First-principles data

transition-state theory on ωB97M-V//r²SCAN+rVV10 run on amorphous Si3N4 with 4.3 NH2 and 4.3 NH per 100 Å² of surface, reaction [C5H7O2]* + Hf(OtBu)4 → OtBu* + [C5H7O2]Hf(OtBu)3 (Hf(OtBu)4 = tetrakis(tert-butoxo)hafnium) at a full inhibitor layer of acetylacetone (enol) (bound by Hacac + NH2* → C5H7O2* + NH3; 3.4 per nm²), less one molecule per cell,, lateral cell area 1.16 nm², under 10 Pa of gas (remark: not checked against measurements; crowded by its periodic images; from a constrained structure, not a true saddle; its edge-sharing tetrahedra may be unusually reactive; one patch of a glass that a learned potential made; the slab has a lower form; with estimated vibrations) finished: base-10 logarithm of the unimolecular rate constant from the adsorbed state in s⁻¹ at 250 °C = -34.1
transition-state theory on rev-vdW-DF2//r²SCAN+rVV10 run on methylated a-SiO2 (SiOCH model) with 2.8 Si-CH3 and 1.4 OH per nm², reaction O-H* + Ru(EtCp)2 → O-Ru(EtCp)* + EtCpH (Ru(EtCp)2 = bis(ethylcyclopentadienyl)ruthenium) at a full inhibitor layer of octylphosphonic acid (bound by OctPO3H2 + OH* → PC8H18O3* + H2O; 0.7 per nm²), lateral cell area 1.45 nm², under 10 Pa of gas (remark: not checked against measurements; one patch of a glass that a learned potential made; the slab may have a lower form; with estimated vibrations) finished: base-10 logarithm of the unimolecular rate constant from the adsorbed state in s⁻¹ at 250 °C = -8.9